formula & space group & functional & remark & ΔE_f [eV/atom] \\
\hline
HfMo3C2N2 & R-3m & LDA & doubtful: it includes the strain energy of another functional's geometry & -0.51 \\
Ta6IrRh & Pm-3 & r2SCAN & - & -0.45 \\
VAu3 & Pm-3m & HSE06 & - & -0.13 \\
L12 PdCu3 & Pm-3m & HSE06 & - & -0.16 \\